An O atom (bonded to 1 In and 3 Zn; 3.70 Å from the defect) at interstitial H (charge +1; as a hydroxyl; nearest metals Ga at 2.3 Å, Zn at 2.4 Å, Zn at 2.6 Å, In at 2.8 Å and In at 2.8 Å) in amorphous InGaZnO4 was studied in r2SCAN (remark: such values missed their lab check; a learned potential made the glass; includes a lasting rearrangement of the glass; the sign means little, as η is near 1), where its ¹⁷O quadrupole coupling constant (C_Q) equals 1.64 MHz and its electric-field-gradient (EFG) asymmetry η equals 0.91.